Calculated properties

YNi2Si2 (I4/mmm) / DFT (PBEsol) / density of states within about 0.2 eV of the Fermi level: 0.613 states/eV per atom / shear modulus (Hill average): 76.32 GPa / Young's modulus (Hill average): 195.5 GPa / elastic constant C11: 251.1 GPa / elastic constant C12: 73.73 GPa / elastic constant C13: 112.2 GPa
Rb2ZnF4 (I4/mmm), on the lattice of Rb2CdF4 / HSE12 / theoretical smallest direct gap: 7.895 eV
tetragonal PtCu2Al (P4/mmm) / DFT (r2SCAN) / density of states within about 0.2 eV of the Fermi level: 0.374 states/eV per atom / mean Fermi velocity: 6.976 10⁵ m/s / Drude plasma energy (mean over directions): 6.856 eV / Drude plasma energy (in the basal plane): 7.331 eV / Drude plasma energy (along c): 5.792 eV / resistivity times mean free path, ρλ (mean over directions): 8.601 10⁻¹⁶ Ω m²
BaZrN2 (P4/nmm) / PET-OMat-S (machine-learned potential) / volume: 18.6 Å³/atom